formula	system	functional	remark	result
surface reaction Al(CH3)3_ads → Al(CH3)2_ads + CH3_ads on Mo(321) with a Br precoverage of 6.3 × 10¹⁴ atoms/cm²	1.11 nm² surface supercell	harmonic transition-state theory on RPBE//rev-vdW-DF2	may be too fast, as any rise to the separated fragments isn't counted	log10 of the reaction probability per collision from the gas (300 °C, if the layer doesn't block it) -20.0
reaction MoCl4* → MoCl3* + Cl* on Si-terminated Mo3Si(110) precovered with 7.4 Cl per nm²	1.35 nm² surface supercell	harmonic transition-state theory on rev-vdW-DF2	this method missed its lab check on clean surfaces' barriers; the layer rearranges into a higher form than its reference, and a lower one may exist; any barrier to entering the layer is left out; may be too fast, as any rise to the separated fragments isn't counted	log10 of the reaction probability per collision from the gas (300 °C, if the layer doesn't block it) -4.0
reaction Cu(P(CH3)3)(Cp)* → Cu(Cp)* + P(CH3)3* on Al-terminated θ-CuAl2(001) precovered with 6.0 C2H5 per nm²	1.83 nm² surface supercell	harmonic transition-state theory on r2SCAN+rVV10//rev-vdW-DF2	the same calculation in rev-vdW-DF2 missed its lab check on clean surfaces' barriers; the surface itself rearranges; the layer rearranges into a higher form than its reference, and a lower one may exist; the search may have missed a lower arrangement of the layer; getting through the layer probably has a higher barrier; may be too fast, as any rise to the separated fragments isn't counted	log10 of the reaction probability per collision from the gas (300 °C, if the layer doesn't block it) -15.7
CH3CH2I* → CH3CHI* + H* on Ru(0001) with 1.9 chd per nm²	1.59 nm² cell, chd: 1,3-cyclohexadiene	harmonic transition-state theory on rev-vdW-DF2	this method missed its lab check on clean surfaces' barriers; any barrier to entering the layer is left out; only an estimate, as no saddle converged; further bonds break past the saddle	log10 of the reaction probability per collision from the gas (300 °C, if the layer doesn't block it) -3.9
adsorbed Si3H8 → adsorbed SiH3SiHSiH3 + adsorbed H on Ni/Si-terminated NiSi(111) bearing 1.3 iPr-amd ligands per nm²	1.54 nm² cell, iPr-amd: N,N'-diisopropylacetamidinate	harmonic transition-state theory on RPBE//rev-vdW-DF2	a lower path, on which other bonds change too, may exist	log10 of the reaction probability per collision from the gas (300 °C, if the layer doesn't block it) -17.3
the reaction Si2H6* → SiH3SiH2* + H* on Si-terminated NiSi2(111) precovered with 5.2 CH2CHCH2 per nm²	1.15 nm² cell	harmonic transition-state theory on rev-vdW-DF2	this method missed its lab check on clean surfaces' barriers; the layer has a lower arrangement that the search missed; the surface itself rearranges; counts from the reactant's rearranged layer; the search may have missed a lower arrangement of the layer	log10 of the reaction probability per collision from the gas (300 °C, if the layer doesn't block it) -12.8
the reaction Ir(CH2CHCHCH2)(Cp)* → Ir(Cp)* + CH2CHCHCH2* on Ir(211) precovered with 7.7 O per nm²	1.82 nm² cell	harmonic transition-state theory on RPBE//rev-vdW-DF2	may be too fast, as any rise to the separated fragments isn't counted	log10 of the reaction probability per collision from the gas (300 °C, if the layer doesn't block it) -19.7
reaction Ni(CH2CHCH2)(Cp)* → Ni(Cp)* + CH2CHCH2* on Ni-terminated δ-Ni2Si(100) (axes b < a < c) precovered with 22.9 Ni per nm²	1.05 nm² surface supercell	harmonic transition-state theory on optB88-vdW//rev-vdW-DF2	the same calculation in rev-vdW-DF2 missed its lab check on clean surfaces' barriers; the barrier may be too high, as the path starts above the reactants' lowest state; the program warned about an electronic state; no saddle was found on the path; may be too fast, as any rise to the separated fragments isn't counted	log10 of the reaction probability per collision from the gas (300 °C) 0.0
dissociation of adsorbed Rh(CH2CHCH2)3 to adsorbed Rh(CH2CHCH2)2 and CH2CHCH2 on the Rh(111) surface with CO preadsorbed at a coverage of 7.6 nm⁻²	1.57 nm² surface supercell	harmonic transition-state theory on r2SCAN+rVV10//rev-vdW-DF2	the same calculation in rev-vdW-DF2 missed its lab check on clean surfaces' barriers; the path may rise further; any barrier to entering the layer is left out; only an estimate, as no saddle converged; the slab's lower magnetic state isn't used; may be too fast, as any rise to the separated fragments isn't counted	log10 of the reaction probability per collision from the gas (300 °C, if the layer doesn't block it) 0.0
the reaction Al(CH3)2Cl* → Al(CH3)Cl* + CH3* on Al-terminated γ-TiAl(110) precovered with 17.5 Al per nm²	1.37 nm² cell	harmonic transition-state theory on r2SCAN+rVV10//rev-vdW-DF2	the same calculation in rev-vdW-DF2 missed its lab check on clean surfaces' barriers; the barrier may be too high, as the path starts above the reactants' lowest state; the slab's lower magnetic state isn't used; may be too fast, as any rise to the separated fragments isn't counted	log10 of the reaction probability per collision from the gas (300 °C) -0.2
transfer of one hydrogen atom from Ni(CH2CHCH2)2* to the surface, leaving Ni(CH2CHCH2)(CH2CHCH)*, on NiAl(110) (Al/Ni-terminated, 2.1 preadsorbed CH2CHCH2/nm²)	0.94 nm² surface supercell	harmonic transition-state theory on RPBE//rev-vdW-DF2	any barrier to entering the layer is left out; may be too fast, as any rise to the separated fragments isn't counted	log10 of the reaction probability per collision from the gas (300 °C, if the layer doesn't block it) -17.1
SiH2Cl2(ad) → SiHCl2(ad) + H(ad) on RuSi(110) (CsCl prototype, Ru/Si-terminated) with Ru precoverage 16.5 nm⁻²	0.97 nm² surface supercell	harmonic transition-state theory on optB88-vdW//rev-vdW-DF2	the same calculation in rev-vdW-DF2 missed its lab check on clean surfaces' barriers; the surface itself rearranges; the program warned about an electronic state; no saddle was found on the path; further bonds break past the saddle	log10 of the reaction probability per collision from the gas (300 °C) 0.0
reaction H2* → 2 H* on Si-terminated PtSi(011) (axes b < a < c) precovered with 11.4 F per nm²	1.58 nm² surface supercell	harmonic transition-state theory on optB88-vdW//rev-vdW-DF2	the same calculation in rev-vdW-DF2 missed its lab check on clean surfaces' barriers; the layer has a lower arrangement that the search missed; the surface itself rearranges; counts from the reactant's rearranged layer; the search may have missed a lower arrangement of the layer; may include a further rebuilding of the surface; the layer is metastable	log10 of the reaction probability per collision from the gas (300 °C, if the layer doesn't block it) -14.7
elementary reaction SiHCl3* → SiCl3* + H* on Si-terminated MoSi2(112) (tetragonal phase) at a preadsorbed Si coverage of 16.9 nm⁻²	1.24 nm² surface supercell	harmonic transition-state theory on rev-vdW-DF2	this method missed its lab check on clean surfaces' barriers; the layer has a lower arrangement that the search missed; the surface itself rearranges; counts from the reactant's rearranged layer; may be too fast, as any rise to the separated fragments isn't counted	log10 of the reaction probability per collision from the gas (300 °C) -2.5
reaction Co(acac)2* → Co(acac)* + acac* on Al/Co-terminated CoAl(110)	acac: acetylacetonate	harmonic transition-state theory on optB88-vdW//rev-vdW-DF2	the same calculation in rev-vdW-DF2 missed its lab check on barriers	log10 of the reaction probability per collision from the gas (300 °C) 0.0
elementary reaction SiHCl3* → SiHCl2* + Cl* on Si-terminated WSi2(112) (tetragonal phase) at a preadsorbed Si coverage of 14.5 nm⁻²	1.24 nm² surface supercell	harmonic transition-state theory on RPBE//rev-vdW-DF2	the search may have missed a lower arrangement of the layer; the saddle is mainly another motion than the bond's breaking	log10 of the reaction probability per collision from the gas (300 °C) -11.6